Calculations on SnPb<sub>2</sub>O<sub>4</sub> (space group No. 1) with r2SCAN (remark: doubtful: it includes the strain energy of another functional's geometry) yield an E<sub>mix</sub> (ref. Sn<sub>3</sub>O<sub>4</sub> and Pb<sub>3</sub>O<sub>4</sub>, both P21/c) of -58.73 meV/atom.
With r2SCAN, we obtain for Sn<sub>5</sub>PbO<sub>8</sub> (space group No. 2) (remark: doubtful: it includes the strain energy of another functional's geometry) an E<sub>mix</sub> (ref. Sn<sub>3</sub>O<sub>4</sub> and Pb<sub>3</sub>O<sub>4</sub>, both P21/c) of 107.7 meV/atom.